Ba4SrMgN2Bi2 (Cmmm) was studied in SevenNet-0 (machine-learned potential), where its bulk elastic modulus equals 39 GPa.

Within DFT (PBEsol), Zr2BN (Cmcm) is found to have a bulk elastic modulus of 217 GPa.

Within DFT (PBEsol), MgNi5Sn (P4/mmm) is found to have a bulk elastic modulus of 147 GPa.

KAlTe2 (C2/c) was studied in r2SCAN meta-GGA, where its bulk elastic modulus equals 14 GPa.

WCu5 (Amm2) was studied in PET-OMat-S (machine-learned potential), where its bulk elastic modulus equals 160 GPa.

barium metatantalate (C2/m) was studied in MACE-MPA-0 (machine-learned potential), where its bulk elastic modulus equals 86 GPa.

Within SevenNet-l3i5 (machine-learned potential), Fe10SnGe (C2/m) is found to have a bulk elastic modulus of 128 GPa.

CaFeCoC2 (I-4m2) was studied in HSE06 hybrid DFT, where its bulk elastic modulus equals 146 GPa.

Fe2PtPdNi4 (Pmm2) was studied in MACE-MPA-0 (machine-learned potential), where its bulk elastic modulus equals 200 GPa.

La6IrO12 (R-3) was studied in SevenNet-l3i5+D3(BJ) (machine-learned potential), where its bulk elastic modulus equals 120 GPa.

HfV2C2 (Immm) was studied in PET-MAD-S 1.6 (machine-learned potential), where its bulk elastic modulus equals 177 GPa.

Within PET-MAD-S 1.6 (machine-learned potential), B2AsSb (R3m) is found to have a bulk elastic modulus of 118 GPa.

MgCd3S2Se2 (R-3m) was studied in SevenNet-l3i5 (machine-learned potential), where its bulk elastic modulus equals 68 GPa.

Ti5WCo4 (P4/mmm) (pressurized to 4 GPa) was studied in DFT (PBEsol), where its bulk elastic modulus equals 212 GPa.

MoW6Al (P4/mmm) was studied in MACE-MPA-0 (machine-learned potential), where its bulk elastic modulus equals 299 GPa.

In2Ga2PSb3 (P3m1) was studied in r2SCAN meta-GGA, where its bulk elastic modulus equals 50 GPa.

C16H8Br2As2O2 (P21/c) was studied in MACE-MPA-0+D3(BJ) (machine-learned potential) (remark: doubtful: the cells may differ in a second way, such as a distortion that only some of them made, so their differences needn't come from the stated change), where its bulk elastic modulus equals 17 GPa.

Ru2Co3Rh (Pmm2) was studied in MACE-MPA-0 (machine-learned potential), where its bulk elastic modulus equals 237 GPa.

CuAl3P2Te2 (P-4m2) was studied in MACE-MPA-0 (machine-learned potential), where its bulk elastic modulus equals 67 GPa.

Within MACE-MPA-0+D3(BJ) (machine-learned potential), AsSeCl (P21/m) is found to have a bulk elastic modulus of 21 GPa.

Within PET-MAD-S 1.6 (machine-learned potential), WPtGe (Pnma) is found to have a bulk elastic modulus of 231 GPa.

Within PET-OMat-S (machine-learned potential), La2NiSb (Pnma) is found to have a bulk elastic modulus of 50 GPa.

Fe4NiAl5 (P4/mmm) was studied in EAM (force field), where its bulk elastic modulus equals 83 GPa.

Within SevenNet-0 (machine-learned potential), Ba6SnO8 (Fm-3m) is found to have a bulk elastic modulus of 68 GPa.